First-principles data

formula & space group & theory & result \\
\hline
ordered Cs$_{0.2}$Rb$_{0.4}$K$_{0.4}$Br & Immm, No. 71 & DFT (r2SCAN) & atomic volume 40.9 Å3/atom \\
Dy$_2$PdPt$_3$In$_2$ intermetallic & P$\bar{4}$m2, No. 115 & DFT-PBE & shear modulus 25 GPa; modulus of elasticity in tension 69 GPa \\